DFT results

With PBEsol, we obtain for Y2LuAu5 (Amm2) a bulk modulus B_0 of 101 GPa.